Crystal  Case  Theory  Remark  Bulk-to-segregation-site energy difference for the solute, substitutional in bulk NiAl as reference (negative = exothermic segregation) [eV]
substitutional Cl on the Al site at the Σ3 (112)[11̄0] symmetric tilt grain boundary of CsCl-type NiAl  solute on the Al site 3.6 Å away from the interface plane, boundary area of 0.80 nm² per solute atom  r2SCAN  not checked against measurements  -0.03